{"formula": "PtAuCu2Zn4", "sg": "Pmmm", "xc": "DFT-PBE", "mean atomic volume [A^3/atom]": 14.3}
{"formula": "CsCl-type RuSi", "sg": "Pm-3m", "xc": "revPBE", "shear modulus (VRH average) [GPa]": 96.00, "VRH-averaged elastic modulus E [GPa]": 253.5, "total energy with respect to the P213 structure [meV per atom]": 8.42}
{"formula": "K2ReCl3Br3", "sg": "R3m", "xc": "DFT (LDA)", "net spin moment [μ_B/atom]": 0.33}
{"formula": "ScInSiGeO7", "sg": "C2", "case": "ordered, space group C2, 0% unlike pairs", "xc": "SevenNet-l3i5 (machine-learned potential)", "energy difference ΔE with respect to the P1 ordered configuration [meV per atom]": 0.440}
{"formula": "Ga2AlP3", "sg": "P3m1", "case": "uniaxial [0001] strain of -1%", "xc": "GFN1-xTB (tight binding)", "mean atomic volume [A^3/atom]": 22.0}
{"formula": "ordered Cd0.5Hg0.5I2", "sg": "P-4m2", "xc": "MACE-MPA-0+D3(BJ) (machine-learned potential)", "remark": "without LO-TO splitting", "maximum zone-center phonon frequency (no LO-TO splitting) [cm⁻¹]": 158}
{"formula": "NaBiZr2O6", "sg": "R3", "case": "+2% (10-10) biaxial strain", "xc": "MACE-MPA-0+D3(BJ) (machine-learned potential)", "E(ε) − E(0) [meV per atom]": 6.779, "mean in-plane stress σ∥ (positive = tensile) [GPa]": 3.823}
{"formula": "SbInSe2Te", "sg": "R3m", "xc": "PET-OMAD-S+D3(BJ) (machine-learned potential)", "heat of formation [eV per atom]": -0.28}